Simulation summary

| crystal | system | theory | remark | energy of the initial state relative to the neutral dangling bond alone, H2 in the gas and a hole at the valence edge of GaN [eV] |
|---|---|---|---|---|
| an N dangling bond (backed by three Ga) near the interface of SiO2 on the polar faces of GaN | 0.8 Å into the GaN from interface 2, the N face, (000-1), of GaN against SiO2, total charge +1, reaction: N-H + H on an anion → bare N + H2 | r2SCAN | one path at one site in one model; not checked against measurements | -4.15 |